Computed values

C2H5 on acac-precovered Ru(0001) (2.5 acac/nm²), 1.59 nm² cell, acac: acetylacetonate
functional: optB88-vdW//rev-vdW-DF2
remark: the same calculation in rev-vdW-DF2 missed its lab check on clean surfaces
formation energy (against CH4(g) and H2(g)): 1.04 eV

CCCHCC on Al/Co-terminated CoAl(110) with 4.4 preadsorbed O atoms/nm², slab cell with a surface area of 0.91 nm²
functional: optB88-vdW//rev-vdW-DF2
remark: the same calculation in rev-vdW-DF2 missed its lab check on clean surfaces; the layer rearranges into a lower form than its reference
formation energy (against CH4(g) and H2(g)): 7.00 eV
change in adsorption energy from the clean surface (positive if weaker): -0.04 eV

AlH2Cp adsorbed on Al-terminated NiAl(100)
functional: optB88-vdW//rev-vdW-DF2
remark: the same calculation in rev-vdW-DF2 missed its lab check; an adsorbate's ring lies on the surface, and has nearly left its metal
formation energy (against AlH2Cp(g)): -3.45 eV
formation energy (against Al(s), CH4(g) and H2(g)): 2.96 eV

C2H5 on C6H6/Mo(110) at a precoverage of 1.7 C6H6/nm², slab cell with a surface area of 1.75 nm²
functional: r2SCAN+rVV10//rev-vdW-DF2
remark: the same calculation in rev-vdW-DF2 missed its lab check on clean surfaces
formation energy (against CH4(g) and H2(g)): 0.57 eV

H_i near the o-HfO2(100)/a-Al2O3 interface, 0.2 Å into the amorphous Al2O3 from interface 1, bonded to 1 O at charge +1, bonded to 2 Al at charge -1, Fermi level at the VBM of orthorhombic HfO2, against H2 molecules
functional: HISS
remark: one site in one model; its depth differs with its charge; not checked against measurements
formation energy (charge -1): 5.65 eV

SiH2CH3 on Co/Si-terminated CoSi(100) with 8.5 preadsorbed Cl atoms/nm², slab cell with a surface area of 1.17 nm²
functional: r2SCAN+rVV10//rev-vdW-DF2
remark: the same calculation in rev-vdW-DF2 missed its lab check on clean surfaces; the surface itself rearranges; the layer rearranges into a higher form than its reference, and a lower one may exist; the slab's lower magnetic state isn't used
formation energy (against CH4(g), SiH4(g) and H2(g)): 0.25 eV
change in adsorption energy from the clean surface (positive if weaker): 1.50 eV

Al(iPr-amd)Cl adsorbed on Al/Cu-terminated η2-CuAl(001) (axes b < c < a), iPr-amd: N,N'-diisopropylacetamidinate
functional: optB88-vdW//rev-vdW-DF2
remark: the same calculation in rev-vdW-DF2 missed its lab check
formation energy (against Al(s), CH4(g), NH3(g), HCl(g) and H2(g)): 2.09 eV

Sc on Hf's site near the interface of monoclinic HfO2(001) on amorphous SiO2, 1.1 Å into the monoclinic HfO2 from interface 2, at a site bonded to 7 O, Fermi level at the VBM of monoclinic HfO2, against hcp Sc and hcp Hf
functional: HISS
remark: one site in one model; a hybrid's energy for a metal is a doubtful reference; not checked against measurements
formation energy (charge +1): 1.05 eV
formation energy (charge 0): 2.93 eV
formation energy (charge -1): 4.65 eV

Al(N,N'-dimethylacetamidinate)(C2H5) on Al-terminated Ni2Al3(10-11), Me-amd: N,N'-dimethylacetamidinate
functional: rev-vdW-DF2
remark: this method missed its lab check
formation energy (against Al(s), CH4(g), NH3(g) and H2(g)): 2.54 eV

near-interfacial O vacancy in the Al2O3/InP(001) heterostructure (In-terminated substrate), 4.6 Å into the amorphous Al2O3 from interface 1, the upper cation-terminated (001) face of InP against Al2O3, at a site bonded to 3 Al, Fermi level at the VBM of InP, against O2 molecules
functional: HISS
remark: one site in one model; a charge may be bound only by the small cell; not checked against measurements
formation energy (charge +1): 3.70 eV

C vacancy near the SiO2/4H-SiC(11-20) interface, 0.7 Å into the 4H-SiC from interface 1, at a site bonded to 4 Si, Fermi level at the VBM of 4H-SiC, against graphite
functional: r²SCAN
remark: one site in one model; includes a wider rearrangement of the stack; not converged with the cell's size; not checked against measurements
formation energy (charge +2): 0.65 eV

near-interface O interstitial at Al2O3 on Al0.25Ga0.75N(0001), 0.9 Å into the amorphous Al2O3 from interface 1, the Ga face, (0001), of Al0.25Ga0.75N against Al2O3, bonded to 3 Al at charge +1, bonded to 3 Al at charge -2, Fermi level at the VBM of Al0.25Ga0.75N, against O2 molecules
functional: r²SCAN
remark: one site in one model; not checked against measurements
formation energy (charge -1): 1.82 eV
formation energy (charge -2): 2.85 eV

cyclo[CH(CH3)CH2N(CH3)2SiO] adsorbed on Ni(111)
functional: r2SCAN+rVV10//rev-vdW-DF2
remark: the same calculation in rev-vdW-DF2 missed its lab check
formation energy (against CH4(g), NH3(g), SiH4(g), H2O(g) and H2(g)): 2.20 eV

CCHCH2CHC adsorbed on Pt(111)
functional: RPBE//rev-vdW-DF2
remark: the same calculation in rev-vdW-DF2 missed its lab check
formation energy (against CH4(g) and H2(g)): 6.28 eV

H_i near the interfaces of the ZrO2/SiO2/Si(001) stack, 2.1 Å into the amorphous SiO2 from interface 2, the first interface of SiO2 with ZrO2, bonded to 1 O at charge +1, bonded to 1 Zr at charge -1, Fermi level at the VBM of Si, against H2 molecules
functional: HISS
remark: one site in one model; not checked against measurements
formation energy (charge +1): -0.09 eV
formation energy (charge -1): 0.89 eV

SiHI2 on (CH3)3CN-precovered (2.4 nm⁻²) Si-terminated tetragonal MoSi2(112), slab cell with a surface area of 1.65 nm²
functional: r2SCAN+rVV10//rev-vdW-DF2
remark: the same calculation in rev-vdW-DF2 missed its lab check on clean surfaces
formation energy (against HI(g), SiH4(g) and H2(g)): -2.38 eV

a-In-Zn-O (In:Zn = 1:1) containing an O_i defect, at a site where it rests at charge 0 as a peroxide ion, with O bonded to Zn at 1.99 Å, Zn at 2.16 Å, In at 2.21 Å, and O bonded to Zn at 2.12 Å, Zn at 2.19 Å, In at 2.30 Å, Fermi level at the conduction band minimum, against ½O2
functional: HSE06
remark: a learned potential made the glass; not checked against measurements, and a related check on crystals missed; one site in one model; includes a lasting rearrangement of the glass
formation energy (charge -2): -0.41 eV

H_i near the interfaces of the HfO2/SiO2/Si(001) stack, 1.3 Å into the amorphous HfO2 from interface 3, the second interface of SiO2 with HfO2, bonded to 1 O at charge +1, bonded to 2 Hf at charge -1, Fermi level at the VBM of Si, against H2 molecules
functional: HISS
remark: one site in one model; includes a wider rearrangement of the stack; not converged with the cell's size; not checked against measurements
formation energy (charge -1): 0.60 eV

S replacing O near the interface of amorphous HfO2 on a single WS2 layer, 1.3 Å into the amorphous HfO2 from interface 1, at a site bonded to 3 Hf, Fermi level at the VBM of monolayer WS2, against orthorhombic S8 and O2 molecules
functional: HISS
remark: one site in one model; includes a wider rearrangement of the stack; not checked against measurements
formation energy (charge +2): 1.28 eV

CHOH(ads) on Ir(111) with an initial EtCp coverage of 1.9 per nm², slab cell with a surface area of 1.61 nm²
functional: optB88-vdW//rev-vdW-DF2
remark: the same calculation in rev-vdW-DF2 missed its lab check on clean surfaces
formation energy (against CH4(g), H2O(g) and H2(g)): 1.08 eV

Ir(CH2CHCH) adsorbed on (110)-oriented, Al/Ir-terminated IrAl after prior adsorption of 5.9 Al(CH3) per nm², slab cell with a surface area of 1.02 nm²
functional: optB88-vdW//rev-vdW-DF2
remark: the same calculation in rev-vdW-DF2 missed its lab check on clean surfaces; the layer rearranges into a higher form than its reference, and a lower one may exist; an adsorbed state may be short-lived
formation energy (against Ir(s), CH4(g) and H2(g)): 2.93 eV
change in adsorption energy from the clean surface (positive if weaker): -0.62 eV

Rh(CH2CHCH2)(ads) on Rh(100)
functional: r2SCAN+rVV10//rev-vdW-DF2
remark: the same calculation in rev-vdW-DF2 missed its lab check
formation energy (against Rh(s), CH4(g) and H2(g)): 2.53 eV

interstitial H in amorphous In-W-Zn oxide (In:W:Zn = 3:1:2), mean over sites, Fermi level at the conduction band minimum, against ½H2
functional: r²SCAN
remark: a learned potential made the glass; not checked against measurements; single trapped electrons weren't searched, and may be lower in hybrids
formation energy (charge +1): -0.52 eV
formation energy (charge -1): -0.04 eV
formation energy (charge -1, counting only the hydride at -1): 0.48 eV

hydrogen at an interstitial site near the junction of monoclinic-phase ZrO2(001) and amorphous SiO2, d = 0.4 Å from interface 1 into the a-SiO2, q = +1: bonded to 1 O, q = -1: bonded to 2 Zr, Fermi level at the valence-band maximum of monoclinic ZrO2, relative to H2 molecules
functional: HISS
remark: one site in one model; not checked against measurements
formation energy (charge +1): -4.45 eV

F_i in amorphous InGaZnO4, site where it relaxes to a fluoride ion in the -1 charge state, F coordinated to Ga (1.94 Å) and Zn (2.00 Å), Fermi level at the CBM, relative to ½F2
functional: HISS
remark: a learned potential made the glass; not checked against measurements; one site in one model; includes a lasting rearrangement of the glass
formation energy (charge -1): -3.84 eV

a-In-Sn-Zn-O (In:Sn:Zn = 1:1:1) containing an H_i defect, site mean, EF set to the CBM, μ = ½E(H2)
functional: HSE06 (relaxed in HSE06)
remark: a learned potential made the glass; not checked against measurements; some of its traps are shallow in r2SCAN, and may ionise in a larger cell
formation energy (charge -1): 0.74 eV

interstitial O near the interface of Hf0.5Zr0.5O2/SiO2 on Si(001), 1.5 Å into the amorphous SiO2 from interface 3, the second interface of SiO2 with Hf0.5Zr0.5O2, bonded to 1 O + 1 Si at charge 0, bonded to 2 Si at charge -2, Fermi level at the VBM of Si, against O2 molecules
functional: HISS
remark: one site in one model; not converged with the cell's size; not checked against measurements
formation energy (charge -1): 1.01 eV
formation energy (charge -2): -0.27 eV

SiH3SiHSiH3 adsorbed on Si-terminated Mo3Si(110) precovered with 3.7 PF3 per nm², 1.35 nm² cell
functional: optB88-vdW//rev-vdW-DF2
remark: the same calculation in rev-vdW-DF2 missed its lab check on clean surfaces; the layer rearranges into a higher form than its reference, and a lower one may exist
formation energy (against SiH4(g) and H2(g)): -1.14 eV

CH3CH(CH3)NCC adsorbed on the Co/Si termination of CoSi2(110)
functional: optB88-vdW//rev-vdW-DF2
remark: the same calculation in rev-vdW-DF2 missed its lab check
formation energy (against CH4(g), NH3(g) and H2(g)): 5.05 eV

interstitial H near the interface of SiO2 with Al0.25Ga0.75N of either polarity, 1.5 Å into the amorphous SiO2 from interface 1, the metal face, (0001), of Al0.25Ga0.75N against SiO2, bonded to 1 N at charge +1, bonded to 1 Al at charge -1, Fermi level at the VBM of Al0.25Ga0.75N, against H2 molecules
functional: r²SCAN
remark: one site in one model; the H stays a proton, with its electrons on the stack's own atoms; not checked against measurements
formation energy (charge 0): 1.55 eV

H adatom on the Si-terminated (011) facet of IrSi, with lattice parameters b < a < c and 4.4 PF3 per nm² preadsorbed, slab cell with a surface area of 1.57 nm²
functional: RPBE//rev-vdW-DF2
remark: the same calculation in rev-vdW-DF2 missed its lab check on clean surfaces
formation energy (against H2(g)): -0.18 eV
change in adsorption energy from the clean surface (positive if weaker): 0.06 eV

interstitial H near the interface of amorphous Al2O3 on bixbyite In2O3(001), 7.3 Å into the bixbyite In2O3 from interface 1, bonded to 1 O at charge +1, bonded to 2 In at charge -1, Fermi level at the VBM of bixbyite In2O3, against H2 molecules
functional: HISS
remark: one site in one model; its depth differs with its charge; not checked against measurements
formation energy (charge +1): -3.31 eV